Calculated properties

With r²SCAN+D3(BJ), we obtain for SnSeTe in P21/m a volume of 29.5 Å³/atom.
With r²SCAN+D3(BJ), we obtain for S in C2/m, #12 a lattice constant a of 10.53 Å, a lattice constant b of 7.482 Å, a lattice constant c of 5.266 Å, a density of 2.252 g/cm³, a mean distance to the nearest neighbour of 1.874 Å and a β of the conventional cell of 114.3 °. In experiments on S (octahedral (orthorhombic), Fddd), the density is 2.07 g/cm³ (273 K).
With DFT (r2SCAN), we obtain for BaFeS2O8 in P-3m1 (+0.75% uniaxial strain along [0001]) a largest spin moment on one atom of 3.597 μB, an energy relative to the unstrained cell of 0.147 meV/atom and a uniaxial stress, positive in tension of 0.438 GPa.
With DFT-PBEsol, we obtain for Cd3HgTe4 in R3m, #160 a volume of 34.3 Å³/atom.